Pb18MnTiO22 (I4) / HSE06+D3 (remark: the magnetic order is undecided) / net spin moment: 0.07 μB per atom
LiCu<sub>6</sub>Al<sub>3</sub> (P2<sub>1</sub>/m, monoclinic) / r2SCAN meta-GGA / calculated bandgap energy: 0.00 eV
Sc<sub>4</sub>SiTe<sub>3</sub> (P2/c, monoclinic) / r2SCAN+rVV10 / density: 5.08 g/cm^3 / energy above the lowest-energy combination of other phases: 3 meV/atom / cohesive energy: 4.90 eV/atom / electronic DOS g(E<sub>F</sub>): 0.45 per eV per atom
Ga<sub>2</sub>AlTe<sub>3</sub> (C2/m, monoclinic) / vdW-DF3-opt2 / net spin moment: 0.00 μB per atom
DyPtAl (Pnma, orthorhombic) / r2SCAN meta-GGA / formation energy from the elements: -1.26 eV/atom
MgCr<sub>2</sub>Se<sub>4</sub> (Fd-3m, cubic) / r2SCAN meta-GGA / density: 4.79 g/cm^3 / energy above the lowest-energy combination of other phases: -16 meV/atom / cohesive energy: 3.72 eV/atom
Li<sub>2</sub>Ga<sub>2</sub>TeS<sub>3</sub> (C2, monoclinic) / the study of doping limits (r2SCAN+rVV10, against HSE06's band edges) / n-type Fermi-level pinning position below the conduction band edge: 0.98 eV / p-type doping limit relative to the valence band maximum: 0.67 eV / lower of the two doping limits, each measured into the gap from its band edge: 0.67 eV
MgBeSn<sub>2</sub>As<sub>4</sub> (I-42m, tetragonal), elements: metals / r2SCAN+rVV10 / minimum site-exchange energy of two unlike atoms: 0.38 eV
HfSiO<sub>4</sub> (I4<sub>1</sub>/amd, tetragonal) / r2SCAN+rVV10 / density: 6.99 g/cm^3 / energy above the lowest-energy combination of other phases: -50 meV/atom / cohesive energy: 7.33 eV/atom [lab value: density 6.97 g/cm³ (zircon type (hafnon), synthetic)]
Zr2InN (P63/mmc), neutral N vacancy / r2SCAN meta-GGA / total magnetic moment change ΔM upon vacancy formation: 0.00 μB
Sc<sub>6</sub>TeSe<sub>3</sub>(10-3) slab (P2<sub>1</sub>/m, monoclinic) / r2SCAN meta-GGA / work function: 3.24 eV
Tb<sub>2</sub>TeS (P6<sub>3</sub>/mmc, hexagonal) / r2SCAN meta-GGA (remark: 4f moments left out) / net spin moment: 0.00 μB per atom
Ga(IO<sub>3</sub>)<sub>3</sub>(11-20) slab (P6<sub>3</sub>, hexagonal) / r2SCAN meta-GGA (remark: perhaps lowered by a distortion) / E<sub>surf</sub>: 0.48 J m⁻²
Ag16Cu8PtO4(PO4)7 (P1) / r2SCAN meta-GGA / bulk elastic modulus: 76 GPa
CaGe(BO<sub>3</sub>)<sub>2</sub> (R-3, rhombohedral) / a search for surface states (r2SCAN) / calculated E<sub>g</sub>(surface, semilocal): 4.39 eV
Au2Al (Pnma) / r2SCAN meta-GGA / modulus of rigidity (G): 38 GPa / elastic modulus: 103 GPa
Pb<sub>2</sub>IrO<sub>6</sub> (P4<sub>2</sub>/mnm, tetragonal) / r2SCAN meta-GGA / formation energy from the elements: -0.94 eV/atom
Gd<sub>3</sub>InN(211) slab (Pm-3m, cubic) / r2SCAN meta-GGA / E<sub>surf</sub>: 1.28 J m⁻²
TmHfN<sub>2</sub>(001) slab (P4/mmm, tetragonal) / r2SCAN meta-GGA / E<sub>surf</sub>: 1.51 J m⁻²
Sr<sub>3</sub>TiO<sub>5</sub> (Pmmn, orthorhombic) / r2SCAN meta-GGA / formation energy from the elements: -3.19 eV/atom
keutschite (AgCu<sub>2</sub>AsS<sub>4</sub>), interstitial H / r2SCAN, against HSE06's band edges / donor level below the CBM: 0.53 eV / deepest defect transition level, from the nearer of the VBM and CBM: 0.53 eV / defect acceptor level above the valence band edge: 0.66 eV / H⁺ interstitial formation energy at the valence band edge: 1.03 eV
Zr3O2 (R-3c) / DFT (PBEsol) / modulus of rigidity (G): 109 GPa / elastic modulus: 275 GPa
SiC<sub>6</sub>P<sub>2</sub>H<sub>18</sub>Cl<sub>4</sub> (P2<sub>1</sub>/c, monoclinic) / r2SCAN+rVV10 / modulus of rigidity (G): 6 GPa / elastic modulus: 16 GPa
Pt<sub>2</sub>Ag(203) slab (Pnma, orthorhombic) / the study of adsorption in HSE06+D4 (starting from r2SCAN's structures) / adsorption energy ΔE_S calculated with HSE06+D4: -2.21 eV